{"compound": "MoW3SSe7", "space_group": "Cm", "method": "r2SCAN+D3(BJ)", "calculated smallest direct gap [eV]": 1.464}
{"compound": "Ag2Hg2TiS4", "space_group": "I-42m", "method": "TM", "formation energy [eV per atom]": -0.2}
{"compound": "Rb2SnH5F", "space_group": "I4mm", "system": "+1.5% strain applied along the [100] axis", "method": "DD-r2SCANH", "calculated smallest direct gap [eV]": 4.758, "median energy of the optical transitions [eV]": 10.41}
{"compound": "Fe2Se3O12", "space_group": "P21/c", "method": "DFT (r2SCAN)", "remark": "not the ground state", "volume [Å³ per atom]": 14}
{"compound": "NbTaInC", "space_group": "P-3m1", "system": "same cell size and shape as NbVInC", "method": "DFT (r2SCAN)", "mean distance to the nearest neighbour [Å]": 2.343, "mean distance from the Ta site to its 3 nearest neighbours [Å]": 2.152}
{"compound": "Na4CdAs2", "space_group": "R-3m", "system": "+1.2% biaxial strain in the (0001) plane", "method": "GW (G₀W₀@r2SCAN)", "calculated smallest direct gap [eV]": 1.589}
{"compound": "ZrScGa4", "space_group": "P6/mmm", "method": "DFT (r2SCAN)", "volume [Å³ per atom]": 17}
{"compound": "Zr2B3", "space_group": "Cmcm", "system": "+2% strain applied along the [001] axis", "method": "HISS", "calculated band gap [eV]": 0.0}
{"compound": "AuPAs", "space_group": "P213", "method": "DFT (r2SCAN)", "density of states within about 0.4 eV of the Fermi level [states/eV per atom]": 0.417, "shear modulus (Hill average) [GPa]": 37.30, "Young's modulus (Hill average) [GPa]": 100.5, "elastic constant C11 [GPa]": 169.5, "elastic constant C12 [GPa]": 80.64, "elastic constant C44 [GPa]": 33.18}
{"compound": "β-SnSe", "space_group": "Cmcm", "experimental value": "SnSe (orthorhombic, distorted NaCl, Pnma): hole mass 0.15 m_e", "method": "mBJ", "hole mass (harmonic mean over directions) [m_e]": 0.120}
{"compound": "W3Se4", "space_group": "P63/m", "system": "on the lattice of Nb3Se4", "method": "DFT (r2SCAN)", "mean distance to the nearest neighbour [Å]": 2.560, "mean distance from the W site to its 8 nearest neighbours [Å]": 2.692}
{"compound": "NbMoSi2C4", "space_group": "P3m1", "method": "PBEsol+DMFT", "largest lasting moment of a d shell in the paramagnet [μB]": 0.177, "largest instantaneous moment of a d shell [μB]": 1.741, "mass enhancement of the quasiparticles": 1.118}
{"compound": "Fr2NaLiSe2", "space_group": "P-4m2", "system": "on the lattice of Fr2NaLiTe2", "method": "DFT (PBEsol)", "elastic constant C11 [GPa]": 16.54, "elastic constant C12 [GPa]": 1.47, "elastic constant C13 [GPa]": -0.62, "elastic constant C33 [GPa]": -5.36, "elastic constant C44 [GPa]": 4.40}
{"compound": "Cu3Au-type ZrIr3", "system": "2 GPa", "method": "DFT (LDA)", "density of states within about 0.2 eV of the Fermi level [states/eV per atom]": 0.663, "mean Fermi velocity [10⁵ m/s]": 5.416, "shear modulus (Hill average) [GPa]": 176.4, "Young's modulus (Hill average) [GPa]": 447.7, "elastic constant C11 [GPa]": 477.7, "elastic constant C12 [GPa]": 245.4}
{"compound": "K3FeO4", "space_group": "I4/mmm", "method": "PBEsol+SOC", "calculated band gap [eV]": 0.4}
{"compound": "As3N5", "space_group": "C2/c", "system": "15 GPa", "method": "hybrid DFT (HSE06)", "calculated band gap [eV]": 3.0}